Computed values

crystal & space group & theory & remark & result \\
\hline
trigonal Mn2BeSe2Te & P3m1, No. 156 & DFT-LDA & not the ground state; doubtful: it includes the strain energy of another functional's geometry & ΔE_f -0.03 eV/atom \\
LaTi2B2 & I4/mmm & HSE06 hybrid DFT & - & theoretical bandgap energy 0.00 eV \\